According to HSE06 on r2SCAN geometries, an O atom (bonded to 1 In, 1 Ga and 2 Zn at 1.85 to 2.51 Å) in a-InGaZnO₄ at a low density of 5.24 g/cm³ (pristine, quenched model 6) (remark: such values missed their lab check; a learned potential made the glass) has a quadrupole coupling C_Q of ¹⁷O of 1.58 MHz.

At the r2SCAN with semicore states level, an O atom (bonded to 2 In, 1 Ga and 1 Zn at 1.84 to 2.22 Å) in amorphous InGaZnO_x (In/Ga/Zn molar ratio 1/1/2) (pristine, quenched model 1) (remark: such values missed their lab check; a learned potential made the glass) shows a quadrupole coupling C_Q of ¹⁷O of -3.64 MHz.

At the LAK on r2SCAN geometries level, an O atom (bonded to 1 In and 2 Ga; 2.48 Å from the defect) at an O vacancy (charge +2; the missing O was bonded to 1 In, 1 Ga and 1 Zn; nearest metals In at 2.4 Å, Zn at 2.4 Å, Ga at 3.2 Å, Ga at 3.3 Å and In at 3.4 Å) in amorphous InGaZnO_x (In/Ga/Zn molar ratio 1/3/2) (remark: such values missed their lab check; a learned potential made the glass; includes a lasting rearrangement of the glass) shows a quadrupole coupling C_Q of ¹⁷O of 6.43 MHz.

According to HSE06 on r2SCAN geometries, an O atom (bonded to 1 In and 2 Ga; 2.78 Å from the defect) at interstitial H (charge -1; as H on metal; nearest metals Ga at 1.6 Å, Ga at 2.4 Å, Ga at 2.7 Å, Ga at 2.8 Å and Zn at 3.4 Å) in amorphous In-Ga-Zn oxide (In:Ga:Zn = 1:2:1) (remark: such values missed their lab check; a learned potential made the glass; usually not the lowest form at this charge) has a quadrupole coupling C_Q of ¹⁷O of 6.30 MHz.